Computed values

We ran LDA on lithium zinc nitride (LiZnN) (P4/nmm) (remark: doubtful: it includes the strain energy of another functional's geometry) and found that its energy per atom referenced to the F-43m atomic arrangement is 110.5 meV per atom.